Computed values

Q: What does binary-encounter-Bethe (BEB) theory on Hartree-Fock orbitals with an ωB97M-V threshold give for gaseous LaCl3(NHMe2) (name: trichloro(dimethylamine)lanthanum) (remark: not checked against measurements; Hartree-Fock's electronic state may differ from DFT's)?
A: The k_ion (Maxwellian electrons, k_BT = 2 eV) is 4.8e-16 m³/s, the k_ion (Maxwellian electrons, k_BT = 3 eV) is 4.4e-15 m³/s, the k_ion (Maxwellian electrons, k_BT = 5 eV) is 3e-14 m³/s and the k_ion (Maxwellian electrons, k_BT = 10 eV) is 1.5e-13 m³/s.

Task: estimate the rev-vdW-DF2//r²SCAN+rVV10 result for the reaction Ru(EtCp)2 → Ru(EtCp)* + EtCp* (Ru(EtCp)2 = bis(ethylcyclopentadienyl)ruthenium) at a full inhibitor layer of aniline (bound by aniline → C6H6N* + ½ H2; 2.0 per nm²), less one molecule per cell, on bare Co(0001) slab (supercell area of 1.47 nm²) (remark: not checked against measurements).
Answer: ΔE_r for forming the adsorbed products from the non-interacting reactants -1.48 eV

Task: estimate the rev-vdW-DF2//r²SCAN+rVV10 result for the reaction BuNH2 → C4H10N* + H* (by C-H scission, on the surface's metal atoms; BuNH2 = butylamine) on clean TiN(100) (supercell area of 1.16 nm²) (remark: not checked against measurements).
Answer: ΔE_r for forming the adsorbed products from the non-interacting reactants -0.33 eV

Task: estimate the r²SCAN+rVV10 result for a loss peak (mostly the O-H stretch of OH bonded to three Mg) in the infrared difference spectrum (after less before, reacting groups only, field normal to the surface, 20 cm-1 line width) of the step O-H* + MoO2Cl2 → O-MoO2Cl* + HCl on hydroxylated MgO(111), with 13.1 bridging OH per nm² (0.9 nm² cell) (remark: not checked against measurements; the product may have lower forms).
Answer: loss of infrared intensity per cell, expressed as that of a single line of equal height 14 km/mol

Task: estimate the r²SCAN result for Ti on Si's site in MoSi2 (I4/mmm) (remark: not checked against measurements).
Answer: formation energy relative to the most stable Ti site in the extreme Mo-rich limit, where a native defect has zero formation energy 0.00 eV, formation energy relative to the most stable Ti site in the extreme Si-rich limit, where a native defect has zero formation energy 5.67 eV and formation energy relative to the most stable Ti site, at the midpoint of the chemical potential range 1.25 eV

Q: What does rev-vdW-DF2//r²SCAN+rVV10 give for the reaction As2(g) → As2* (adsorption of a growth species) on clean InP(110) (1.47 nm² cell) (remark: not checked against measurements)?
A: The E_ad (< 0 for a bound adsorbate) is -1.16 eV.

Task: estimate the LAK + Landauer transport result for the asymmetric 54.0° grain boundary (-2 -11 8)/(-4 -1 2) (Σ63) in fcc Ir (remark: the same calculation in r2SCAN missed its lab check; a lower structure may exist).
Answer: AR 0.661 fΩ m², 1 − T̄ (T̄ = mean electron transmission probability) 56.9 % and area-normalised Landauer conductance, G/A 0.8603 ×10¹⁵ S/m²

Q: What does CCSD(T)//ωB97X-D3(BJ) give for the gas-phase dissociative ionization e⁻ + C2H3F → CH2=CF⁺ + H + 2 e⁻ (parent molecule: fluoroethylene)?
A: The thermodynamic energy threshold E_thr at 0 K is 13.61 eV.

Task: estimate the r²SCAN result for a H interstitial defect paired with a F-on-O substitution in m-HfO2 (charge 0, at a 3-fold site of O, C1 symmetry, local vibrational mode: the 2nd highest of 3).
Answer: fraction of the mode's kinetic energy localized on the defect's H atom 0.97

Q: What does ωB97X-D3(BJ) give for gaseous Mg(NH2)(OtBu)⁻ (doublet, anion of: amido(tert-butoxo)magnesium)?
A: The Mg–N distance is 1.961 Å, the Mg–O distance is 1.885 Å and the N–Mg–O valence angle is 121 deg.

Q: What does B2GP-PLYP-D3(BJ)//ωB97X-D3(BJ) give for the gas-phase ion-pair formation e⁻ + HfH(vinyl)3 → Hf(vinyl)3⁺ + H⁻ + e⁻ (remark: not checked against measurements)?
A: The thermodynamic energy threshold E_thr at 0 K is 8.40 eV.

Task: estimate the transition-state theory with Eckart tunneling on PBE0-D3(BJ)//ωB97X-D3(BJ) result for the gas-phase reaction HN(CH3)2 + SiH(NH2)3 → H2 + Si(NH2)3(N(CH3)2) (second reactant: a molecular model of a hydride on nitride; surface modeled: silicon nitride) (remark: not checked against measurements).
Answer: base-10 logarithm of the limiting high-pressure rate constant k_∞ in cm³ molecule⁻¹ s⁻¹ at 100 °C -29.1, base-10 logarithm of the limiting high-pressure rate constant k_∞ in cm³ molecule⁻¹ s⁻¹ at 200 °C -26.3, base-10 logarithm of the limiting high-pressure rate constant k_∞ in cm³ molecule⁻¹ s⁻¹ at 300 °C -24.4 and base-10 logarithm of the limiting high-pressure rate constant k_∞ in cm³ molecule⁻¹ s⁻¹ at 400 °C -23.1

Q: What does DD-r²SCAN give for the N self-interstitial paired with a Si-on-Al substitution in wurtzite AlN (P63mc, no. 186) (lowest-energy configuration for each charge state) (remark: the pair may not be bound; not checked against measurements)?
A: The charge-state +2 relaxation volume, Fermi level pinned to the valence band edge is 9.1 Å³, the relaxation volume at charge +2, Fermi level at the bottom of the conduction band is 23.1 Å³, the slope of defect formation energy vs. (001) biaxial tensile strain, charge state +2, Fermi level at VBM is -30 meV/%, the dE_f/dε for uniaxial stress ∥ [100] (ε > 0 in tension, q = +2, E_F = E_VBM, min. over orientations) is -45 meV/% and the maximum strain derivative of the defect formation energy over orientations, uniaxial tension along [100], charge state +2, Fermi level at the VBM is 59 meV/%.

Task: estimate the harmonic transition-state theory on r²SCAN+rVV10//rev-vdW-DF2 result for SiH2N(CH3)2* dissociation to SiHN(CH3)2* + H* at the (110) surface of tungsten (remark: the same calculation in rev-vdW-DF2 missed its lab check on barriers).
Answer: log₁₀(k_−1/s⁻¹), reverse step, per site with θ = 1 for each reacting adsorbate, T = 300 °C 9.4

Task: estimate the r²SCAN + Kubo-Greenwood on PBEsol geometries result for Cu randomly substituted for Ru in RuAl (Pm-3m, no. 221) (concentration 24% on the ruthenium sublattice, 11.8 per 100 sites overall, frozen ions, orientationally averaged) (remark: not checked against measurements).
Answer: electrical resistivity in the T → 0 limit 56.3 micro-ohm cm and concentration-normalised residual resistivity of the defects 4.8 μΩ cm per % of sites

Task: estimate the LAK on r²SCAN geometries result for a Ga atom (bonded to 4 O; 3.35 Å from the defect) at an O vacancy holding two H (charge 0; as two H on metals; the missing O was bonded to 2 In and 2 Zn; nearest metals Zn at 2.1 Å, In at 2.2 Å, Zn at 2.6 Å, In at 3.2 Å and Ga at 3.4 Å) in low-density non-crystalline InGaZnO4 (mass density 5.24 g/cm³) (remark: such values missed their lab check; a learned potential made the glass; includes a lasting rearrangement of the glass).
Answer: ⁷¹Ga quadrupolar coupling constant C_Q -14.8 MHz